crystal, space group, system, measured, theory, remark, εs
monoclinic SrAl2O4 (strontium aluminum oxide), "C2, No. 5", (010) in-plane biaxial strain of +0.75%, -, DFT (r2SCAN), -, 10.7
hexagonal NaIBr2, "P63/mmc, No. 194", -, -, DFT-PBEsol, doubtful, 7.8
tetragonal ZnSiN2, "I-42d, No. 122", -, -, DFT-PBEsol, -, 9.6
hexagonal FrLuO2 (francium lutetium oxide), "P63/mmc, No. 194", -, -, DFT-PBEsol, -, 20.9
SbInF6, R-3, -, -, DFT-PBEsol, -, 9.4
cubic Ca6SnS8 (calcium tin sulfide), "Fm-3m, No. 225", -, -, DFT-PBEsol, doubtful, 11.3
wurtzite MgO, -, -, MgO (Fm-3m): static permittivity = 9.8 (bulk), DFT-PBEsol, -, 6.2
Cs2ZrCl4Br2, C2/m, -, -, DFT (r2SCAN), -, 7.4
monoclinic SiO2, "P21/c, No. 14", (100) in-plane biaxial strain of +0.75%, unstrained SiO2 (amorphous): static permittivity = 3.75 (300 K), DFT-PBEsol, -, 4.0
orthorhombic IrSbTe, "Pca21, No. 29", -, -, DFT-PBEsol, doubtful, 26.9
tetragonal Li5CuO2Te, "P4/mmm, No. 123", -, -, DFT-PBEsol, -, 11.2
CsGaS2-mC16, C2/c, -, -, DFT-PBEsol, -, 8.9
hexagonal YAlO3 (yttrium aluminum oxide), "P63cm, No. 185", -, YAlO3 (Pnma): static permittivity = 15.7 (at 10 GHz), DFT (r2SCAN), -, 11.5
AlPS2Te2, P1, -, -, DFT-PBEsol, doubtful, 14.7
cubic Ba6GeO8, "Fm-3m, No. 225", -, -, DFT-PBEsol, doubtful, 37.3
La4S2TeSeH4, C2/m, -0.75% biaxial strain in the (010) plane, -, DFT-PBEsol, -, 15.0
tetragonal AgAlSiS4, "I-4, No. 82", (001) in-plane biaxial strain of +0.5%, -, DFT-PBEsol, -, 8.1
monoclinic K3Sc3SeS2Te3, "Cm, No. 8", -, -, DFT (r2SCAN), -, 14.5
monoclinic ZnCd2C3N6, "C2/m, No. 12", -, -, DFT-PBEsol, -, 14.2
rhombohedral SnHfO3 (tin hafnium oxide), "R3m, No. 160", -, -, DFT (r2SCAN), -, 21.7
orthorhombic Rb2PdClF2Br, "Amm2, No. 38", -, -, DFT-PBEsol, -, 6.4
monoclinic Cd4TaNbN6 (cadmium tantalum niobium nitride), "C2, No. 5", -, -, DFT (r2SCAN), doubtful, 263.7
RbK2ScCl6, R-3, +1% uniaxial strain along [11-20], -, r2SCAN+D3(BJ), -, 5.6
tetragonal MgLa2SiO6, "I4/m, No. 87", (001) in-plane biaxial strain of +1.2%, -, DFT (r2SCAN), -, 27.5